Computed values

crystal & system & theory & remark & ¹⁷O QCC (C_Q) [MHz] \\
\hline
amorphous form of InGaZnO4 & O atom (bonded to 1 Ga and 2 Zn; to 1 In, 1 Ga and 2 Zn without the defect; 2.96 Å from the defect) at an O vacancy holding one H (charge -1; as H on metal; the missing O was bonded to 1 Ga and 2 Zn; nearest metals Ga at 1.7 Å, Zn at 1.9 Å, Zn at 2.1 Å, Ga at 3.2 Å and Ga at 3.6 Å) & HSE06 on r2SCAN geometries & such values missed their lab check; a learned potential made the glass; it may ionize in a larger cell; metals trap two of the electrons, and in HSE06 such forms are almost never as stable as charge +1 & 4.00 \\